TiGeTe6 in C2/m, monoclinic | r²SCAN+rVV10 shifted to the HSE06 gap | static refractive index n(0) 4.78 | electronic dielectric constant 22.9 | index of refraction at 589 nm 3.98 | birefringence Δn at long wavelengths 2.108 | birefringence Δn at 589 nm 1.293 | threshold energy for direct absorption of 1 per micrometer 0.81 eV
LiCdMoF6 in P-31c, trigonal | r²SCAN+U shifted to the HSE06 gap | static refractive index n(0) 1.58 | electronic dielectric constant 2.49 | index of refraction at 589 nm 1.59 | birefringence Δn at long wavelengths 0.018 | birefringence Δn at 589 nm 0.019 | Abbe number 54